| Crystal | Symmetry | Functional | ΔE(VB1–VB2) [eV] |
|---|---|---|---|
| CaSc2S4 | Pnma, No. 62 | r²SCAN | 0.12 |
| C22H22N6O4 | P-1 | r2SCAN+rVV10 | 0.87 |
| Li2Tl2GeTe4 | Fmm2, No. 42 | r2SCAN+rVV10 | 0.30 |
| SrAgBrCl2 | P2_1/m, No. 11 | r2SCAN+rVV10 | 0.00 |
| NaTl2InBr6 | R-3 | r2SCAN+rVV10 | 0.03 |
| Li4TaN3 | Ibca, No. 73 | r²SCAN | 0.05 |
| K4PtP2S8 | P-1, No. 2 | r2SCAN+rVV10 | 0.01 |
| C15H9BrCl2O | P-1 | r2SCAN+rVV10 | 0.05 |